Computed values

SrRbSb in P4/nmm, Si-on-Sb substitution (SiSb), 1 in 8
functional: DD-r2SCANH
calculated widest gap near the Fermi level: 1.237 eV
calculated gap between filled and empty levels: 1.237 eV
net spin moment of the cell: 1 μB
largest spin moment on one atom: 0.182 μB

W₂InKO₈ in P-3m1
functional: HSE06
calculated widest gap near the Fermi level: 6.282 eV
calculated gap between filled and empty levels: 6.282 eV